Simulation summary

At the DFT-HSE06 level, rhombohedral CsSbTe2 [R3m, No. 160] shows a conduction-band effective mass of 0.16 m₀.
According to DFT-PBEsol, monoclinic Cs2NiIClBr2 [Pm, No. 6] (remark: doubtful) has a conduction-band effective mass of 1.22 m₀.